Simulation summary

Q: What does r2SCAN meta-GGA give for Mg4AgGa3 in Pmma?
A: The theoretical band gap is 0.00 eV.

Task: estimate the r2SCAN+rVV10 result for Fr2LiBr3 in Cmcm, No. 63.
Answer: theoretical band gap 4.68 eV

Q: What does r2SCAN meta-GGA give for ScAgAl in P-6m2, No. 187?
A: The theoretical band gap is 0.00 eV.

Task: estimate the HSE06 hybrid DFT result for AgPb2IrO6 in R3, No. 146.
Answer: theoretical band gap 0.38 eV

Measurements on TiS2 (P-3m1) find an optical gap of 0.7 eV (C6 (CdI2 type), 298 K, near-stoichiometric, slightly Ti-rich).
Q: What does GW (G0W0@HSE06) give for 1T-TiS2 in P-3m1?
A: The theoretical band gap is 0.77 eV.

Q: What does HSE06 hybrid DFT give for Co2PaUO8 in I-4m2, No. 119?
A: The theoretical band gap is 2.09 eV.

Q: What does HSE06 hybrid DFT give for TlNiO3 (thallium nickelate) in Pnma, No. 62?
A: The theoretical band gap is 0.00 eV.

Task: estimate the HSE06 hybrid DFT result for Cs4GeS4 in P42/nmc.
Answer: theoretical band gap 3.65 eV

Task: estimate the HSE06 hybrid DFT result for CsTlInCl3 in C2/m, No. 12.
Answer: theoretical band gap 2.12 eV

Q: What does HSE06 hybrid DFT give for Au3InBi2 in Cmcm?
A: The theoretical band gap is 0.00 eV.

Task: estimate the HSE06 hybrid DFT result for Yb5Si3C in P63/mcm, No. 193.
Answer: theoretical band gap 0.00 eV

Task: estimate the HSE06 hybrid DFT result for Sc2CF2 in P-3m1, No. 164.
Answer: theoretical band gap 1.85 eV